Calculated properties

1. (100) t-hafnium dioxide surface, 8.9 Å slab: PBE ionization potential 5.1 eV
2. (001) monoclinic Au2Ni3Sn2 surface (C2/m, monoclinic), 10.0 Å slab: PBE mean nearest-neighbour (NN) spacing 2.559 Å, slab thickness between the outermost nuclei 8.268 Å, separation of the closest pair of atoms 2.516 Å
3. (111) L12 PdPt3 surface, 11.4 Å slab: EAM (force field) surface energy σ 2.0 J/m²
4. (110) CsCl-type SiCo surface (Pm-3m, cubic), 17.7 Å slab: WC net spin moment 0.2 μB/atom